Formula  Space group  Case  Functional  Remark  Result
Sr$_2$YbSi$_3$O$_9$  C2/c  -  r²SCAN  -  ρ 4.43 g cm⁻³; signed distance to the hull of all other phases (positive above) 23 meV/atom; E$_{coh}$ 6.24 eV atom⁻¹; total density of states (TDOS) at E$_F$ 0.18 per eV per atom
NaAg(NO3)F  P212121  -  HSE06  -  calculated VBM–CBM gap 4.10 eV
La$_2$FeS$_4$  I$\bar{4}$2d  -  r2SCAN+rVV10  -  V/N 23.0 Å³ per atom
CoGaNbO₆  Pna2₁, #33  -  r2SCAN+U  -  ρ 4.91 g cm⁻³; signed distance to the hull of all other phases (positive above) 192 meV/atom
NaLi$_3$Ca$_3$B$_{21}$AsF  P4/mmm  -  r2SCAN+rVV10  -  G-modulus 70 GPa; Young's modulus of elasticity 174 GPa
K$_3$Ni$_3$GeTa$_3$O$_{17}$  P3m1  -  r²SCAN  -  B$_0$ 198 GPa
Ti2Ru2Si  C2/m  -  r²SCAN  -  calculated VBM–CBM gap 0.00 eV
CuCd$_4$O$_5$  P$\bar{1}$  start: HSE06  spin-polarised G₀W₀@HSE06 (with r2SCAN+U's spin-orbit coupling added)  -  HSE06+G0W0 band gap with spin-orbit coupling 1.74 eV; splitting between majority- and minority-spin CBMs (HSE06-based G0W0, SOC included) 0.00 eV; E(lowest empty d) − E$_{CBM}$ (G₀W₀/HSE06 + SOC) 2.03 eV
SrFeSi2O6  C2221  -  r2SCAN+U  -  ρ 3.49 g cm⁻³; signed distance to the hull of all other phases (positive above) 24 meV/atom
Bi$_2$S$_5$  P$\bar{1}$  -  r2SCAN+rVV10  -  calculated VBM–CBM gap 0.98 eV
KSrNbMoO6  Fddd  double counting: following, bands: pbesol, kelvin: 600  PBEsol+DMFT at 600 K  -  magnetic-ion contribution to the states at the poorer edge of the DMFT gap (0 if there is no gap or a wide band sets it) 0.00 %
AgCo$_2$O$_4$  R$\bar{3}$m  -  r2SCAN+U  -  total magnetic moment per atom 0.00 μB/atom
BaAlSn$_3$  C2/m  -  r²SCAN  -  E$_{form}$ -0.40 eV atom⁻¹
Rh$_3$Ge$_7$  Im$\bar{3}$m  -  r²SCAN  -  G-modulus 69 GPa; Young's modulus of elasticity 177 GPa
Mg$_2$Al$_2$O$_5$  C2/m  -  r²SCAN  -  ρ 3.58 g cm⁻³; signed distance to the hull of all other phases (positive above) 59 meV/atom; E$_{coh}$ 5.89 eV atom⁻¹
SrCaAgF$_5$  R$\bar{3}$m  -  r²SCAN  -  calculated VBM–CBM gap 1.68 eV
CuNiCoSnS$_4$  P4/nmm  -  r2SCAN+rVV10  -  E$_{form}$ -0.29 eV atom⁻¹
MgW9O24  R3  -  r2SCAN+U  the magnetic order is undecided  max. atomic moment 1.36 Bohr magnetons; J$_s$ 0.04 T; min(E$_{non}$-FM) − E$_{FM}$ -16 meV per magnetic atom
Zr$_2$AuIn$_2$  I4/mmm  -  r²SCAN  -  ρ 9.38 g cm⁻³; signed distance to the hull of all other phases (positive above) 218 meV/atom; E$_{coh}$ 4.25 eV atom⁻¹; total density of states (TDOS) at E$_F$ 0.82 per eV per atom
ScSn$_2$SbS$_6$  P1  -  DD-RSH-CAM with spin-orbit coupling  -  calculated excess of the smallest direct bandgap over the fundamental bandgap at the DD-RSH-CAM level 0.12 eV
Mg8CuAs6  P31m  -  r²SCAN  -  energy released on N$_2$ uptake 1.11 eV per molecule; first-step N$_2$ uptake by mass 4.7 %
In$_2$SnO$_4$  C2/c  -  r2SCAN+rVV10  -  total magnetic moment per atom 0.00 μB/atom
Hf$_2$Ta$_2$HgSi  F222  -  r²SCAN  -  G-modulus 101 GPa; Young's modulus of elasticity 253 GPa
LaTiSbS$_6$  Cmc2$_1$  -  r2SCAN+rVV10  -  total magnetic moment per atom 0.00 μB/atom
YRhB2O6  P21/c  -  r²SCAN  -  E$_{form}$ -2.51 eV atom⁻¹
ZnCoMn$_2$O$_4$  I$\bar{4}$2m  -  r2SCAN+U  -  G-modulus 31 GPa; Young's modulus of elasticity 86 GPa
WRe3C2  P63/mmc  -  r²SCAN  -  total magnetic moment per atom 0.00 μB/atom
Sr$_2$Hf$_7$O$_{16}$  R$\bar{3}$  -  r2SCAN, quasi-harmonic to first order  -  c-axis CTE at room temperature (r2SCAN) 6.7 10⁻⁶/K
Cu$_4$MnFe$_3$In$_8$O$_{20}$  Pmm2  -  r2SCAN+U  -  B$_0$ 165 GPa
YFe$_3$Si$_2$  P6/mmm  -  r²SCAN  -  G-modulus 88 GPa; Young's modulus of elasticity 218 GPa
Rb6As2TeSe3S4  P21/m  (111) surface  r²SCAN  -  surface formation energy 0.19 J m-2
Ni2Al2O5  Pmma  -  r2SCAN+U  -  E$_{form}$ -2.41 eV atom⁻¹